Computed values

Q: What does PET-OMat-S (machine-learned potential) give for BeHgS2 in R3m (+2.4% uniaxial strain along [0001])?
A: The energy difference ΔE with respect to the unstrained lattice is 4.444 meV/atom and the uniaxial stress σ (positive in tension) is 2.988 GPa.

Task: estimate the DFT (PBE) result for galena (PbS).
Answer: Poisson's ratio from the Hill-averaged bulk and shear moduli 0.260, polycrystalline longitudinal elastic wave velocity vl 3.569 km s⁻¹, speed of sound (shear waves, polycrystal) 2.032 km s⁻¹ and θD from elastic constants 224.1 K
Measurements on it find a Poisson's ratio of 0.28 (300 K, ultrasonic pulse-echo), a longitudinal speed of sound of 3450 m/s (300 K, ultrasonic pulse-echo), a transverse speed of sound of 1900 m/s (300 K, ultrasonic pulse-echo) and a Debye temperature of 227 K (cubic, single crystal).